First-principles data

PBEsol with the coupling to phonons predicts that ReTc3 (space group Pm-3m) has a γ of 22.00 mJ/(mol K²).
r2SCAN gives Sr4Cu3Hg (space group P-6m2) a ρ_calc of 4.60 g/cc and an E_coh of 2.56 eV/atom.
r2SCAN+rVV10 predicts that Rb2K2I (space group P4/mmm) has a formation enthalpy of -0.67 eV/atom.
r2SCAN+rVV10 with independent particles and HSE06's gap, where absorption reaches 1 per μm gives CsInTe2 (space group I4/mcm) (gap: HSE06, wavelength: 589, thickness: 500) (remark: by direct transitions alone, 0.80 eV above the indirect gap) a photon energy at α = 1 × 10⁴ cm⁻¹ of 2.73 eV.
r2SCAN+rVV10 predicts that NbSbO4Cl2 (space group Pm) has a hole density-of-states effective mass of 2.92 m_e, a vertical energy spacing from the valence band edge to the next band below of 0.28 eV and a minimum splitting between the top two valence bands near the VBM of 0.22 eV.
phonons alone in r2SCAN, at 300 K predicts that CsYHg4 (space group P6/mmm) has a mean free path of conduction electrons at 300 K with the r2SCAN meta-GGA of 4.1 nm.
r2SCAN predicts that NaCaCuO2 (space group I4mm) (gap: HSE06, wavelength: 589, thickness: 500) has a computed Kane parameter E_p for the transition across the lowest direct bandgap of 0.01 eV.
HSE06 predicts that cubic Mg2Sn has a formation enthalpy of -0.24 eV/atom. Experiment gives it a formation enthalpy of -76.57 kJ/mol (antifluorite, 300 K).
r2SCAN predicts that BaAgSb (space group P63/mmc) has a high-frequency dielectric constant ε_∞ of 12.49.
r2SCAN gives HfZrO4 (space group P-1) a formation enthalpy of -3.77 eV/atom.
r2SCAN+rVV10 predicts that K2CuAs (space group Cmcm) has a computed Kane parameter E_p for the transition across the lowest direct bandgap of 0.26 eV.
DD-r2SCANH with spin-orbit coupling gives GaRh3O6 (space group R3) an energy by which the lowest direct gap exceeds the band gap with the DD-r2SCANH functional of 0.16 eV.
PBEsol, harmonic gives Hf2AuBe2 (space group P4/mbm) (element: Au) a PBEsol rms displacement of Au along one axis at 298 K of 0.069 angstrom.
r2SCAN predicts that ZnUO4 (space group R-3m) (temperature: 600, doping: 20) has a p-type power factor along the optimal axis relative to the polycrystalline average of 1.09.
HSE06 gives GaAlP2 (space group P-4m2) a static ε_r of 10.2.
r2SCAN gives Nd2Ti3O9 (space group C2/m) an average volume per atom of 12.3 Å³/atom.
r2SCAN gives Zr2SnO6 (space group C2/m) a r2SCAN high-frequency relative permittivity of 4.44.
PBEsol predicts that AlTi4N3 (space group P63/mmc) has a ρ_calc of 4.89 g/cc and a density of states at the Fermi energy of 0.15 per eV per atom. Experimentally, it has a density of 4.7 g/cm³ (413 MAX phase).
r2SCAN gives Ag5Au3S4 (space group R-3m) a static ε_r of 13.7.
HSE06 predicts that Rb2Ti2O5 (space group C2/m) (remark: without LO-TO splitting) has a highest optical phonon frequency at Γ of 921 cm⁻¹.
Boltzmann equation in PET-MAD, on a structure that the potential relaxed and DFT didn't gives delafossite CuRhO2 (space group R-3m) (temperature: 300) a mean lattice thermal conductivity κ_L at 300 K (BTE, machine learning potential) of 48.82 W m⁻¹ K⁻¹, a lattice thermal conductivity along the most conductive direction at 300 K from the Boltzmann transport equation with a machine-learned potential of 51.00 W m⁻¹ K⁻¹, a min. principal κ_L (300 K, BTE, MLIP) of 47.74 W m⁻¹ K⁻¹, a ratio of largest to smallest principal lattice thermal conductivity at 300 K from the phonon Boltzmann equation with a machine-learnt potential of 1.07, an average isotopically pure lattice thermal conductivity at 300 K (BTE, machine-learning potential) of 49.93 W m⁻¹ K⁻¹ and a mean ratio of phonon linewidth to phonon frequency at 300 K from the Boltzmann equation with MLIP force constants of 2.4 %.
r2SCAN predicts that Y2NiC2 (space group I4/mmm) has a formation enthalpy of -0.33 eV/atom.
PBE predicts that RbScBrCl2 (space group Cmcm) has a formation enthalpy of -1.88 eV/atom.
r2SCAN gives Ac2Zr3O9 (space group P-1) (remark: without LO-TO splitting) a highest optical phonon frequency at Γ of 764 cm⁻¹.
r2SCAN gives BiHg2Cl5 (space group Pmc21) a high-frequency dielectric constant ε_∞ of 4.24, a lowest zone-center optical phonon frequency of -22 cm⁻¹ and a wavenumber of the highest vibrational mode at the Brillouin zone center with TO–LO splitting of 299 cm⁻¹.
PBEsol predicts that Sc2H3 (space group Pn-3m) has a ρ_calc of 2.95 g/cc and a density of states at the Fermi energy of 0.43 per eV per atom.
r2SCAN gives Be2PH2Cl3 (space group C2) a formation enthalpy of -1.00 eV/atom.
r2SCAN, for the best-conducting or the mean polarisation gives NbSeS (space group Cm) (wavelength: 550, thickness: 200) (remark: above a zero of ε1 at 2.58 eV that is too damped to count) an E_pl of the lowest plasmon mode (best-conducting or average polarization) of 21.04 eV.
optB86b-vdW predicts that Li4Bi2Te (space group I4/mmm) has a computed energy gap of 0.00 eV.
r2SCAN gives K2NiP2 (space group Cmcm) a ρ_calc of 2.71 g/cc, an energy above the convex hull of competing phases of -35 meV per atom and an E_coh of 3.21 eV/atom.
r2SCAN+rVV10 predicts that CsZnInCl4 (space group Pnma) has a ρ_calc of 3.66 g/cc, an energy above the convex hull of competing phases of -1 meV per atom and an E_coh of 3.10 eV/atom.
r2SCAN gives SrIr2Si2 (space group I4/mmm) a ρ_calc of 9.83 g/cc, an E_coh of 6.03 eV/atom and a density of states at the Fermi energy of 0.24 per eV per atom.